crystal  space group  case  functional  remark  result
4H-silicon carbide  -  Rh at an interstitial site (Rh(i)), 4H polytype, charge 0, spin 1/2, about C1 symmetry, nucleus: Si with 3 C at 1.84 to 1.99 Å and 1 Rh at 2.14 Å, 2.66 Å from the atom with the most spin  DD-PBE0 on HSE06 geometries  -  net spin on the atom (in its Voronoi cell) 0.026 electrons
zinc-blende SiGe  -  Fe atom occupying a Si lattice site (Fe(Si)), an ordered alloy, charge 0, spin 2, about C3v symmetry, nucleus: Si with 4 Ge at 2.40 to 2.42 Å, 3.88 Å from the atom with the most spin, mean of 3 alike  DD-PBE0 on HSE06 geometries  -  net spin on the atom (in its Voronoi cell) 0.009 electrons
tetragonal SrTiO3  I4/mcm  Cr on Ti's site, charge +1, spin 1/2, about C1 symmetry, nucleus: Ti with 6 O at 1.83 to 2.09 Å, 3.94 Å from the atom with the most spin  PBEsol on HSE06 geometries  some of the distortion may be the host's own  net spin on the atom (in its Voronoi cell) 0.004 electrons
wurtzite aluminum nitride  P6_3mc, No. 186  Zr–H complex (Zr(Al)–H(i)), charge -1, spin 1/2, about Cs symmetry, nucleus: Zr with 1 H at 1.85 Å and 5 N at 2.09 to 2.81 Å, part of the defect and with the most spin  HSE  -  net spin on the atom (in its Voronoi cell) 0.520 electrons; net s spin on the atom (in its PAW sphere) 0.038 electrons; net p spin on the atom (in its PAW sphere) -0.002 electrons; net d spin on the atom (in its PAW sphere) 0.380 electrons; net f spin on the atom (in its PAW sphere) 0.001 electrons